DFT results

According to AM05, Sn₂SiN₄ (Imma) has a hole effective mass (harmonic mean over directions) of 0.929 m_e and a mixing enthalpy with respect to Fd3̄m Si₃N₄ and Fd3̄m Sn₃N₄ of 123.0 meV atom⁻¹.
At the HSEsol level, a two-dimensional structure of NiC₄N₂H₈O₄ (C2/m) (2 ML) shows a hole effective mass (harmonic mean over directions) of 0.939 m_e and a largest local magnetic moment (spin contribution) of 1.724 μB.
At the r2SCAN+rVV10 level, a two-dimensional structure of o-SiP₂ (Pnma) (2 ML) shows a hole effective mass (harmonic mean over directions) of 8.012 m_e.
At the DFT (r2SCAN) level, Ba₂SiSe₂S₃ (Cm) shows a hole effective mass (harmonic mean over directions) of 1.150 m_e.
According to optB88-vdW, Cu2HfS3 (P21/m) has a hole effective mass (harmonic mean over directions) of 0.539 m_e.
At the DFT (PBEsol) level, Zn₃SSe₂ (Cc) shows a hole effective mass (harmonic mean over directions) of 0.266 m_e.
According to vdW-DF-C09, Hf₄ZrS₅Se₅ (Cm) has a hole effective mass (harmonic mean over directions) of 0.289 m_e.
At the HSEsol level, Nb4Co4Si3Ge (P-43m) shows a hole effective mass (harmonic mean over directions) of 0.555 m_e.